Task: estimate the SCAN result for the neutral Ba vacancy (V_Ba) (site 2 of 2) in barium hafnium niobium oxide Ba3HfNb2O9 (No. 123) (30-atom supercell, referenced to the pure elements) (remark: doubtful: it includes the strain energy of another functional's geometry).
Answer: defect formation energy 3.5 eV

In the lab, SnS (Pnma) shows an electron affinity of 3.65 eV (single crystal, 300 K, XPS and IPES).
Task: estimate the DFT-LDA result for a sheet of alpha-SnS (Pnma) (3 layers).
Answer: electron affinity 3.8 eV

Q: What does rSCAN give for Ga3AsSb2 (No. 119)?
A: The calculated widest gap near the Fermi level is 0.262 eV and the calculated gap between filled and empty levels is 0.262 eV.

Q: What does DFT (PBE) give for the yttrium indium aluminum nitride YInAl10N12 (No. 2)?
A: The energy of mixing from YAl5N6 and InAl5N6 in the C2/m structure is -5.361 meV/atom.